DFT results

According to r²SCAN + SOC, electrons in orthorhombic Bi1 Cu1 S4 Sn1 (Imma, no. 74) (remark: The undoped crystal's own electrons and holes change the coefficient by 10 μV/K or more up to 10¹⁹ per cm³ at 300 K, up to 10²⁰ at 600 K and up to 10²⁰ at 900 K, and the second set's often at heavier doping and lower temperature too. Those values hang on the overlap, and on giving electrons and holes the same relaxation time. r2SCAN can close a real gap. HSE06 gives these bands a gap of 0.29 eV) has a thermopower S with 1e+18 carriers/cm³ at 900 K of -56 μV/K, a thermopower S with 1e+19 carriers/cm³ at 900 K of -59 μV/K, a thermopower S with 1e+20 carriers/cm³ at 900 K of -86 μV/K and a thermopower S with 1e+21 carriers/cm³ at 900 K of -61 μV/K.
According to r²SCAN, cubic holmium nitride (HoN) (Fm-3m, no. 225) (remark: without LO-TO splitting) has a maximum zone-center phonon frequency (no LO-TO splitting) of 172 cm⁻¹.
According to r²SCAN + SOC, electrons in defect chalcopyrite zinc aluminum selenide has a thermopower S with 1e+18 carriers/cm³ at room temperature of -302 μV/K, a thermopower S with 1e+19 carriers/cm³ at room temperature of -128 μV/K and a thermopower S with 1e+20 carriers/cm³ at room temperature of -37 μV/K.
According to HSE06 + SOC, holes in monoclinic Ba1 F8 Sc2 (C2/m, no. 12) (remark: The holes are so heavy that they may hop rather than move in bands, which the calculation assumes) has a maximum S²σ/τ at room temperature of 9.3 ×10¹⁰ W/(m K² s), a maximum S²σ/τ at 600 K of 6.7 ×10¹⁰ W/(m K² s) and a maximum S²σ/τ at 900 K of 5.7 ×10¹⁰ W/(m K² s).